DFT results

substrate-free HfO2 film 8 cation layers thick, cut parallel to the (100) plane of the tetragonal P42/nmc crystal, Miller indices referred to a 3.6 × 3.6 × 5.2 Å cell, NH substituted for O, 1 per 37 Å² surface cell on each side by one-shot HSE06 on r2SCAN+rVV10 orbitals and geometries (remark: not checked against measurements; the film left that phase as it relaxed, and what it became depends on the search) → excess energy per surface area (mean of both faces, relative to the crystal and free NH3 and H2O at 0 K) 1.671 J/m², energy relative to the bulk monoclinic (P21/c) phase and free NH3 and H2O at 0 K 634.9 meV per cation
polar orthorhombic HfO2 (space group 29) with cation-site Ca at 3.12% and compensating O vacancies on 1.56% of the O sublattice, (111) epitaxial film, -2% biaxial strain, alloy modeled by one Hf31CaO63 SQS, polarization reversal of 32 formula units along the lowest path found without constraints by DFT-r2SCAN (remark: not checked against measurements) → switching barrier 28.9 meV per formula unit
gas-phase reaction Bi(OiPr)3 + NH3 → Bi(NH2)(OiPr)2 + iPrOH by r2SCAN-D4//PBE0-D3(BJ) (remark: not checked against measurements; the saddle lies below the separated products; the barrier from the reactants' complex may be much higher) → activation enthalpy at 298 K (one step, from separated reactants) 32.2 kJ/mol
SiH3N(CH3)2 adsorbed on Si-terminated tetragonal WSi2(112) by detailed balance with unit sticking on optB88-vdW//rev-vdW-DF2 (remark: the same calculation in rev-vdW-DF2 missed its lab check on binding energies) → log10 of the desorption rate constant in s⁻¹ (200 °C) 4.8, log10 of the desorption rate constant in s⁻¹ (300 °C) 7.0, log10 of the desorption rate constant in s⁻¹ (400 °C) 8.6
elemental ruthenium (No. 194), freestanding 0.64-nm-thick (0001)-oriented thin film, slab of 3 atomic layers, ordered F adlayer (7.9 atoms/nm²) on the top surface, 300 K, transport along [11-20] by RPBE on rescaled r2SCAN geometries (remark: not checked against measurements) → ballistic conductance per width 11.7 G₀/nm, ballistic conductance per cross-sectional area 1.41 ×10¹⁵ S/m², ratio to the bulk's ballistic conductance per area 0.981, ratio to the bulk's conductivity (at the same constant relaxation time) 0.828, ratio to the clean film's ballistic conductance (along the same crystal direction) 0.875
gaseous TaHCl⁻, triplet, anion of: chlorohydridotantalum by ωB97M-V//ωB97X-D3(BJ) (remark: a ground state's spin is unsure) → electronic energy of the quintet relative to the triplet 0.38 eV
gaseous MoHI3 by PBE0-D3(BJ)//ωB97X-D3(BJ) (remark: the singlet is spin-contaminated, so the true gap may be twice this) → energy of the singlet relative to the triplet 36.9 kJ/mol
wz-AlN with a cation-site Gd concentration of 8.33%, (0001)-oriented film at -3% epitaxial strain, biaxial, one Al44Gd4N48 special quasirandom structure, uniform switching through the hexagonal layered (h-BN-type) phase by DFT-r2SCAN → spontaneous polarization (half the charge switched along c) 142.0 μC/cm²
bare TiN(100) slab, reaction [C5H7O2]* + MoF6 → F* + [C5H7O2]MoF5* at a full inhibitor layer of acetylacetone (enol) (bound by Hacac → C5H7O2* + ½ H2; 3.4 per nm²), cell footprint 1.78 nm² by r2SCAN+rVV10 (remark: not checked against measurements; from a constrained structure, not a true saddle; its electronic state is in doubt; the adsorbed precursor is ionized, so this holds only at about one per cell) → activation barrier (from the adsorbed state) 2.84 eV
HfO2/SiO2 on Si(001) (model 2), Si dangling bond (backed by three Si) (charge -1; 0.4 Å into the Si from the Si/SiO2 interface at the channel's upper face; nearest its centre are Si at 0.0 Å, Si at 2.3 Å and Si at 2.4 Å) in a stack by PBEsol on HSE06 geometries (remark: atoms' shifts narrowly missed their lab check; one small model of the interface) → initial-state Si 2p binding-energy shift caused by the defect (one atom 0.0 Å from the defect's centre) -0.95 eV, initial-state Si 2p binding-energy shift caused by the defect (one atom 2.3 Å from the defect's centre) -0.46 eV, initial-state Si 2p binding-energy shift caused by the defect (one atom 2.4 Å from the defect's centre, the lower in value of 2 sorts there) -0.49 eV, initial-state Si 2p binding-energy shift caused by the defect (one atom 2.4 Å from the defect's centre, the higher in value of 2 sorts there) -0.39 eV, initial-state O 1s binding-energy shift caused by the defect (one atom 3.0 Å from the defect's centre) -0.46 eV, initial-state Si 2p binding-energy shift caused by the defect (one atom 3.7 Å from the defect's centre) -0.36 eV
isolated neutral Sn–La diatomic system, lowest electronic state located, positive if the negative end points away from La by scalar-relativistic r2SCAN → dipole moment (1.4 Å apart) 6.43 D, dipole moment (1.5 Å apart) 6.44 D, dipole moment (1.6 Å apart) 5.76 D, dipole moment (1.8 Å apart) 3.59 D, dipole moment (2 Å apart) 1.52 D, dipole moment (2.2 Å apart) 4.06 D
metallic silver (No. 225), substitutional Zr dopant (Zr_Ag) by DFT-r2SCAN → relaxation volume (216-site supercell) 5.5 Å³, distance from the defect atom to the nearest Ag atom 2.93 Å, Bader charge of the Zr defect atom 1.58 e
slab model of the monoclinic HfO2 (-111) surface (P21/c, free-standing, 6 cation layers), Ca-doped at the slab center, 1 Ca on Hf sites and 1 oxygen vacancy per 44 Å², unpassivated by r2SCAN on r2SCAN+rVV10 geometries (remark: not checked against measurements) → solution energy (taking up rock-salt CaO and giving off monoclinic HfO2) 1.607 eV per Ca, magnitude of the change on doping in the vacuum-level step 0.15 eV
MoF6 adsorbed on the clean anatase TiO2(101) surface, associative (non-dissociative) adsorption at 0.86 nm⁻² by ωB97M-V//r2SCAN+rVV10 (remark: not checked against measurements; at best metastable, as a reacted form is lower in r2SCAN+rVV10) → adsorption energy (negative if bound) -0.53 eV
indium gallium zinc oxide (No. 10), Zn on the In site (Zn_In), cations ordered, energetically most favourable configuration at each charge by DFT-HSE06 (remark: the supercell may bias an open shell's anisotropy; it may have changed its form; not checked against measurements) → transition level above the valence band top at +2% biaxial strain in the (001) plane (+1/0) 0.170 eV
4H-carborundum, As-on-Si substitution complexed with a missing Si atom (As_Si–v_Si), 4H polytype, charge -2, spin 1/2, on the quasi-cubic site of Si and the quasi-cubic site of Si, about C1 symmetry, nucleus: C with 4 Si at 1.87 to 1.91 Å, 2.92 Å from the atom with the most spin by r2SCAN on HSE06 geometries (remark: in a test radical the isotropic part was over 25% off the all-electron value) → isotropic ¹³C hyperfine coupling a 18.5 MHz, axial ¹³C hyperfine coupling b (A∥ = a + 2b) 3.55 MHz